* In7GaP8 in F-43m, p-type conduction: HSE06 with spin–orbit coupling Seebeck coefficient α for a doping density of 1e+18/cm³ at 300 K 508 uV/K, Seebeck coefficient α for a doping density of 1e+19/cm³ at 300 K 315 uV/K, Seebeck coefficient α for a doping density of 1e+20/cm³ at 300 K 149 uV/K, Seebeck coefficient α for a doping density of 1e+21/cm³ at 300 K 46 uV/K
* calcium hexafluoroarsenate (Ca(AsF6)2) in P-4m2, p-type conduction: HSE06 with spin–orbit coupling (remark: The holes are so heavy that they may hop rather than move in bands, which the calculation assumes) Seebeck coefficient α for a doping density of 1e+18/cm³ at 300 K 775 uV/K, Seebeck coefficient α for a doping density of 1e+19/cm³ at 300 K 577 uV/K, Seebeck coefficient α for a doping density of 1e+20/cm³ at 300 K 379 uV/K, Seebeck coefficient α for a doping density of 1e+21/cm³ at 300 K 187 uV/K
* ScIrF6 in R-3, p-type conduction: r2SCAN with spin–orbit coupling (remark: The holes are so heavy that they may hop rather than move in bands, which the calculation assumes) Seebeck coefficient α for a doping density of 1e+18/cm³ at 300 K 752 uV/K, Seebeck coefficient α for a doping density of 1e+19/cm³ at 300 K 553 uV/K, Seebeck coefficient α for a doping density of 1e+20/cm³ at 300 K 358 uV/K, Seebeck coefficient α for a doping density of 1e+21/cm³ at 300 K 178 uV/K
* hafnium indium carbide MAX phase, p-type conduction: r2SCAN with spin–orbit coupling (remark: The undoped crystal's own electrons and holes change the coefficient by 10 μV/K or more up to 10²¹ per cm³ at 300 K, up to 10²¹ at 600 K and up to 10²¹ at 900 K, and the second set's often at heavier doping and lower temperature too. Those values hang on the overlap, and on giving electrons and holes the same relaxation time. r2SCAN can close a real gap) Seebeck coefficient α for a doping density of 1e+18/cm³ at 300 K 1 uV/K, Seebeck coefficient α for a doping density of 1e+19/cm³ at 300 K 1 uV/K, Seebeck coefficient α for a doping density of 1e+20/cm³ at 300 K 1 uV/K, Seebeck coefficient α for a doping density of 1e+21/cm³ at 300 K 2 uV/K
* Ag3TaTe4 in P-43m, electron transport: r2SCAN with spin–orbit coupling (remark: The undoped crystal's own electrons and holes change the coefficient by 10 μV/K or more up to 10¹⁸ per cm³ at 900 K, and the second set's often at heavier doping and lower temperature too. Those values hang on the gap, and on giving electrons and holes the same relaxation time. r2SCAN usually makes a gap too narrow. HSE06 gives these bands a gap of 1.75 eV) Seebeck coefficient α for a doping density of 1e+18/cm³ at 300 K -618 uV/K, Seebeck coefficient α for a doping density of 1e+19/cm³ at 300 K -420 uV/K, Seebeck coefficient α for a doping density of 1e+20/cm³ at 300 K -227 uV/K, Seebeck coefficient α for a doping density of 1e+21/cm³ at 300 K -64 uV/K
* Al3O3N in R-3m, holes: r2SCAN with spin–orbit coupling Seebeck coefficient α for a doping density of 1e+18/cm³ at 300 K 710 uV/K, Seebeck coefficient α for a doping density of 1e+19/cm³ at 300 K 512 uV/K, Seebeck coefficient α for a doping density of 1e+20/cm³ at 300 K 317 uV/K, Seebeck coefficient α for a doping density of 1e+21/cm³ at 300 K 145 uV/K
* Rh(SO4)F in P-1, p-type conduction: r2SCAN with spin–orbit coupling (remark: The undoped crystal's own electrons and holes change the coefficient by 10 μV/K or more up to 10¹⁸ per cm³ at 900 K, and the second set's often at heavier doping and lower temperature too. Those values hang on the gap, and on giving electrons and holes the same relaxation time. r2SCAN usually makes a gap too narrow. HSE06 gives these bands a gap of 3.23 eV) Seebeck coefficient α for a doping density of 1e+18/cm³ at 300 K 750 uV/K, Seebeck coefficient α for a doping density of 1e+19/cm³ at 300 K 552 uV/K, Seebeck coefficient α for a doping density of 1e+20/cm³ at 300 K 356 uV/K, Seebeck coefficient α for a doping density of 1e+21/cm³ at 300 K 170 uV/K
* double perovskite Ba2ScNbO6, p-type conduction: r2SCAN with spin–orbit coupling Seebeck coefficient α for a doping density of 1e+18/cm³ at 300 K 746 uV/K, Seebeck coefficient α for a doping density of 1e+19/cm³ at 300 K 548 uV/K, Seebeck coefficient α for a doping density of 1e+20/cm³ at 300 K 352 uV/K, Seebeck coefficient α for a doping density of 1e+21/cm³ at 300 K 165 uV/K
* Y2CuInS4 in Cmcm, electron transport: r2SCAN with spin–orbit coupling (remark: The undoped crystal's own electrons and holes change the coefficient by 10 μV/K or more up to 10¹⁸ per cm³ at 900 K, and the second set's often at heavier doping and lower temperature too. Those values hang on the gap, and on giving electrons and holes the same relaxation time. r2SCAN usually makes a gap too narrow. HSE06 gives these bands a gap of 1.35 eV) Seebeck coefficient α for a doping density of 1e+18/cm³ at 300 K -493 uV/K, Seebeck coefficient α for a doping density of 1e+19/cm³ at 300 K -300 uV/K, Seebeck coefficient α for a doping density of 1e+20/cm³ at 300 K -138 uV/K, Seebeck coefficient α for a doping density of 1e+21/cm³ at 300 K -28 uV/K
* cubic BaCl2 in Fm-3m, electrons: HSE06 with spin–orbit coupling Seebeck coefficient α for a doping density of 1e+18/cm³ at 300 K -567 uV/K, Seebeck coefficient α for a doping density of 1e+19/cm³ at 300 K -372 uV/K, Seebeck coefficient α for a doping density of 1e+20/cm³ at 300 K -192 uV/K, Seebeck coefficient α for a doping density of 1e+21/cm³ at 300 K -63 uV/K
* O3-NaScO2 in R-3m, p-type conduction: HSE06 with spin–orbit coupling Seebeck coefficient α for a doping density of 1e+18/cm³ at 300 K 689 uV/K, Seebeck coefficient α for a doping density of 1e+19/cm³ at 300 K 492 uV/K, Seebeck coefficient α for a doping density of 1e+20/cm³ at 300 K 305 uV/K, Seebeck coefficient α for a doping density of 1e+21/cm³ at 300 K 148 uV/K
* Ba2CaSnSe4 in P2/m, electron transport: HSE06 with spin–orbit coupling Seebeck coefficient α for a doping density of 1e+18/cm³ at 300 K -499 uV/K, Seebeck coefficient α for a doping density of 1e+19/cm³ at 300 K -305 uV/K, Seebeck coefficient α for a doping density of 1e+20/cm³ at 300 K -136 uV/K, Seebeck coefficient α for a doping density of 1e+21/cm³ at 300 K -39 uV/K
* MgZnTe2 in R3m, electron transport: HSE06 with spin–orbit coupling Seebeck coefficient α for a doping density of 1e+18/cm³ at 300 K -251 uV/K, Seebeck coefficient α for a doping density of 1e+19/cm³ at 300 K -93 uV/K, Seebeck coefficient α for a doping density of 1e+20/cm³ at 300 K -26 uV/K
* bismuth disulfide (BiS2) in C2/m, electron transport: HSE06 with spin–orbit coupling Seebeck coefficient α for a doping density of 1e+18/cm³ at 300 K -407 uV/K, Seebeck coefficient α for a doping density of 1e+19/cm³ at 300 K -222 uV/K, Seebeck coefficient α for a doping density of 1e+20/cm³ at 300 K -104 uV/K, Seebeck coefficient α for a doping density of 1e+21/cm³ at 300 K -45 uV/K
* ThAu2Si2 in I4/mmm, p-type conduction: r2SCAN with spin–orbit coupling (remark: The undoped crystal's own electrons and holes change the coefficient by 10 μV/K or more up to 10²¹ per cm³ at 300 K, up to 10²¹ at 600 K and up to 10²¹ at 900 K, and the second set's often at heavier doping and lower temperature too. Those values, of which some even have their sign reversed, hang on the overlap, and on giving electrons and holes the same relaxation time. r2SCAN can close a real gap) Seebeck coefficient α for a doping density of 1e+18/cm³ at 300 K 4 uV/K, Seebeck coefficient α for a doping density of 1e+19/cm³ at 300 K 4 uV/K, Seebeck coefficient α for a doping density of 1e+20/cm³ at 300 K 3 uV/K, Seebeck coefficient α for a doping density of 1e+21/cm³ at 300 K -1 uV/K
* Y4O4S3 in Amm2, p-type conduction: r2SCAN with spin–orbit coupling Seebeck coefficient α for a doping density of 1e+18/cm³ at 300 K 527 uV/K, Seebeck coefficient α for a doping density of 1e+19/cm³ at 300 K 330 uV/K, Seebeck coefficient α for a doping density of 1e+20/cm³ at 300 K 151 uV/K, Seebeck coefficient α for a doping density of 1e+21/cm³ at 300 K 38 uV/K
* ZnBeTe2 in Pmn2_1, electron transport: r2SCAN with spin–orbit coupling Seebeck coefficient α for a doping density of 1e+18/cm³ at 300 K -544 uV/K, Seebeck coefficient α for a doping density of 1e+19/cm³ at 300 K -352 uV/K, Seebeck coefficient α for a doping density of 1e+20/cm³ at 300 K -186 uV/K, Seebeck coefficient α for a doping density of 1e+21/cm³ at 300 K -56 uV/K
* AgInGeSe4 in I-4, p-type conduction: HSE06 with spin–orbit coupling Seebeck coefficient α for a doping density of 1e+18/cm³ at 300 K 538 uV/K, Seebeck coefficient α for a doping density of 1e+19/cm³ at 300 K 342 uV/K, Seebeck coefficient α for a doping density of 1e+20/cm³ at 300 K 168 uV/K, Seebeck coefficient α for a doping density of 1e+21/cm³ at 300 K 68 uV/K
* TaCoSi in Pnma, p-type conduction: HSE06 with spin–orbit coupling Seebeck coefficient α for a doping density of 1e+18/cm³ at 300 K 10 uV/K, Seebeck coefficient α for a doping density of 1e+19/cm³ at 300 K 10 uV/K, Seebeck coefficient α for a doping density of 1e+20/cm³ at 300 K 12 uV/K, Seebeck coefficient α for a doping density of 1e+21/cm³ at 300 K 12 uV/K
* AgAlGe2O6 in C2/c, electrons: HSE06 with spin–orbit coupling Seebeck coefficient α for a doping density of 1e+18/cm³ at 300 K -380 uV/K, Seebeck coefficient α for a doping density of 1e+19/cm³ at 300 K -191 uV/K, Seebeck coefficient α for a doping density of 1e+20/cm³ at 300 K -57 uV/K
* anorthite (CAS2) in P-1, p-type conduction: r2SCAN with spin–orbit coupling (remark: The holes are so heavy that they may hop rather than move in bands, which the calculation assumes) Seebeck coefficient α for a doping density of 1e+18/cm³ at 300 K 737 uV/K, Seebeck coefficient α for a doping density of 1e+19/cm³ at 300 K 539 uV/K, Seebeck coefficient α for a doping density of 1e+20/cm³ at 300 K 341 uV/K, Seebeck coefficient α for a doping density of 1e+21/cm³ at 300 K 150 uV/K
* Ba2Zr7O16 in R-3, electrons: HSE06 with spin–orbit coupling Seebeck coefficient α for a doping density of 1e+18/cm³ at 300 K -667 uV/K, Seebeck coefficient α for a doping density of 1e+19/cm³ at 300 K -468 uV/K, Seebeck coefficient α for a doping density of 1e+20/cm³ at 300 K -270 uV/K, Seebeck coefficient α for a doping density of 1e+21/cm³ at 300 K -76 uV/K
* SrAgAs in P63/mmc, holes: HSE06 with spin–orbit coupling Seebeck coefficient α for a doping density of 1e+18/cm³ at 300 K 253 uV/K, Seebeck coefficient α for a doping density of 1e+19/cm³ at 300 K 128 uV/K, Seebeck coefficient α for a doping density of 1e+20/cm³ at 300 K 56 uV/K
* Rb2PbCr2O8 in R-3m, p-type conduction: r2SCAN with spin–orbit coupling (remark: The holes are so heavy that they may hop rather than move in bands, which the calculation assumes) Seebeck coefficient α for a doping density of 1e+18/cm³ at 300 K 774 uV/K, Seebeck coefficient α for a doping density of 1e+19/cm³ at 300 K 576 uV/K, Seebeck coefficient α for a doping density of 1e+20/cm³ at 300 K 377 uV/K, Seebeck coefficient α for a doping density of 1e+21/cm³ at 300 K 178 uV/K